At the r2SCAN+rVV10 level, CrCo2 (Cmcm) (+2% biaxial strain in the (001) plane) shows a computed energy band gap of 0.00 eV.
According to r2SCAN+D3(BJ), C14H8S2 (P21/c) (at p = 8 GPa) has a computed energy band gap of 1.99 eV.
At the r2SCAN level, NaLa2TaO6 (P21/c) (-1.5% biaxial strain in the (001) plane) shows a computed energy band gap of 4.61 eV.
According to PBEsol, Y2Cu2Ge (Cmmm) has a computed energy band gap of 0.00 eV.